Computed values

gas-phase reaction NbBr3 → NbBr2 + Br by PBE0-D3(BJ) → Nb-Br bond length to the leaving ligand in the reactant 2.427 Å, Σ(Wiberg-Mayer bond orders) to the leaving ligand 1.04, compliance-based force constant of the bond that breaks 181 N/m, Bader charge of the leaving ligand in the reactant -0.54 e, electronic dissociation energy to unrelaxed fragments 386 kJ/mol